First-principles data

We ran rev-vdW-DF2 on the dissociation step *CHNH$_2$ → *NH$_2$ + *CH on the (10$\bar{1}$5) facet of Ru (remark: not checked against measurements) and found that its reaction energy (each species adsorbed separately) is -1.20 eV.